DFT results

| Compound | Space group | Case | Functional | Remark | Result |
|---|---|---|---|---|---|
| (110) AgPbSn surface | Fmmm | 7.4 Å slab | PBEsol | doubtful: the k-mesh, or the interpolation on it, may be too coarse | N(E) within ~0.2 eV of E_F 0.550 states/eV per atom |
| PtNi3 | - | slab model of the (111) surface, thickness of about 8 Å, with substitution of the outermost Pt by Mn | PBE | - | N(E) within ~0.2 eV of E_F 1.292 states/eV per atom; spin polarization near the Fermi level -67.43 %; maximum local spin moment 3.781 Bohr magnetons |
| (110) Fe3Ni2 surface | C2/m | 11.3 Å slab | PBEsol | - | N(E) within ~0.2 eV of E_F 0.977 states/eV per atom; spin polarization near the Fermi level -39.02 %; maximum local spin moment 2.735 Bohr magnetons |
| Pd2InAs | Pmn21 | (100) surface, 7.1 Å film | LDA | - | N(E) within ~0.2 eV of E_F 0.442 states/eV per atom |